Computed values

Q: What does r²SCAN0 give for CdGaInO<sub>4</sub> (space group R3m)?
A: The calculated energy gap is 3.28 eV.

Task: estimate the HSE result for an atomically thin sheet of STaTe<sub>3</sub>W.
Answer: calculated energy gap 0.00 eV

Task: estimate the rev-vdW-DF2 result for GaIn<sub>5</sub>N<sub>6</sub> (space group Cm).
Answer: calculated energy gap 0.00 eV

Q: What does GGA-PBE give for AuCoFePd (space group Pmmm) (under +4.5% shear between [001] and [100])?
A: The calculated energy gap is 0.00 eV.

Task: estimate the HSE06@PBE result for ClLi (space group P6<sub>3</sub>/mmc).
Answer: calculated energy gap 6.44 eV
Experiment gives ClLi (rock salt, Fm-3m) a band gap of 9.4 eV (mostly low-temperature values).

Q: What does HSEsol give for InLa<sub>2</sub>O<sub>6</sub>Sc (space group P2<sub>1</sub>/c) (biaxially strained by +1.2% in the (001) plane)?
A: The calculated energy gap is 5.78 eV.

Task: estimate the PBE0@PBE result for ordered MgS<sub>0.5</sub>Se<sub>0.5</sub> (space group P3m1).
Answer: calculated energy gap 4.52 eV

Task: estimate the GW (G0W0 from LDA) result for YN (space group P63/mmc).
Answer: calculated energy gap 1.66 eV
Measurements on YN (Fm-3m) find a band gap of 1.5 eV.

Task: estimate the HSE06@PBE result for ordered Ga<sub>0.8</sub>Al<sub>0.2</sub>As (space group Cm) (in the unit cell of Ga<sub>4</sub>AlP<sub>5</sub>).
Answer: calculated energy gap 1.88 eV
Measurements on Ga0.8Al0.2As (alloy, F-43m) find a band gap of 1.76 eV (film, low temperature, -400 mV bias, photocurrent onset).

Task: estimate the HSE06@PBE result for ordered Mg<sub>0.75</sub>Zn<sub>0.25</sub>O (space group Cmmm) (-2.4% [010] uniaxial strain, lateral dimensions fixed).
Answer: calculated energy gap 5.17 eV

Q: What does PW91 give for CO<sub>2</sub> (space group P6<sub>4</sub>22)?
A: The calculated energy gap is 5.89 eV.

Q: What does HSE06@PBE give for an atomically thin sheet of Ga<sub>3</sub>In<sub>3</sub>S<sub>2</sub>Se<sub>4</sub>?
A: The calculated energy gap is 2.63 eV.